First-principles data

PET-OMAD-S+D3(BJ) (machine-learned potential) predicts that MoSSe [P-3m1, trigonal] (P-3m1-type order, 10% pairs of dissimilar atoms) has an energy relative to the P-6m2 order with 30% unlike pairs of 0.784 meV/atom.